Within DFT-r2SCAN, a hole trapped by its own lattice distortion in trilithium niobate (Li3NbO4) [P2/c] is found to have a trapping energy of 0.72 eV, a level above valence band of 2.22 eV and a distortion energy of 1.50 eV.

Within DFT-r2SCAN, a self-trapped electron in Er2HfS5 [Pnma] (remark: no self-trapped carrier was found) is found to have a trapping energy of 0.00 eV.

Within r2SCAN+rVV10, electron self-trapping in BaCaMgAsP [Cmc21] (remark: no self-trapped carrier was found) is found to have a trapping energy of 0.00 eV.

Electron self-trapping in Na4HgP2 [R-3m] was studied in r2SCAN+rVV10 (remark: no self-trapped carrier was found), where its trapping energy equals 0.00 eV.